Calculated properties

a-HfO2 with a surface OH coverage of 6.7 per nm², reaction O-H* + HfCp(NMe2)3 → O-Hf(C5H5)(NMe2)2* + HNMe2 (HfCp(NMe2)3 = (cyclopentadienyl)tris(dimethylamido)hafnium) at a full inhibitor layer of aniline (bound by aniline + OH* → C6H6N* + H2O; 4.2 per nm²), less one molecule per cell,, 1.19 nm² cell, gas at 10 Pa
functional: transition-state theory on rev-vdW-DF2//r2SCAN+rVV10
remark: not checked against measurements; a surface atom is drawn up, over an unknown barrier; an unconfirmed saddle; one patch of a glass that a learned potential made; with estimated vibrations
log10 of the site-normalised net rate (s⁻¹) at 150 °C, parallel reactions not considered: -15.0
log10 of the site-normalised net rate (s⁻¹) at 250 °C, parallel reactions not considered: -13.1
log10 of the site-normalised net rate (s⁻¹) at 350 °C, parallel reactions not considered: -11.9

amorphous Si3N4 surface with 4.3 NH2 nm⁻² and 4.3 NH nm⁻², reaction [C6H5S]* + Ru(tmm)(CO)3 → [C6H5S]Ru(tmm)(CO)2* + CO (Ru(tmm)(CO)3 = tricarbonyl(trimethylenemethane)ruthenium) at a full inhibitor layer of benzenethiol (bound by PhSH + NH2* → C6H5S* + NH3; 3.4 per nm²), less one molecule per cell,, 1.16 nm² cell, gas at 10 Pa
functional: transition-state theory on r2SCAN+rVV10
remark: not checked against measurements; its edge-sharing tetrahedra may be unusually reactive; no saddle was found; one patch of a glass that a learned potential made; the products lie above the transition state; the slab has a lower form; with estimated vibrations
log10 of the site-normalised net rate (s⁻¹) at 150 °C, parallel reactions not considered: -19.2
log10 of the site-normalised net rate (s⁻¹) at 250 °C, parallel reactions not considered: -15.4
log10 of the site-normalised net rate (s⁻¹) at 350 °C, parallel reactions not considered: -12.7